DFT (PBEsol) predicts that the (010) surface of ScAgSnS3 (Cmcm) (6.8 Å film) has a calculated electronic band gap of 1.60 eV.

DFT (PBEsol) gives the (101̄0) face of RuCoCu (No. 164) (6.7 Å film) a ⟨d_NN⟩ of 2.423 Å, a height difference between the highest and lowest nuclei in the film of 5.627 Å and a minimum distance between any two atoms of 2.289 Å.